TaTi₂VSi₄ (Pmm2, orthorhombic), under 12 GPa / PBEsol / longest distance from Si to its first shell of neighbours 2.829 Å / change in volume -6.525 %
Sr2TlAsI2 (P-6m2), +1.5% biaxial strain in the (0001) plane / PET-MAD-S 1.6 (machine-learned potential) / volume 38.6 Å³/atom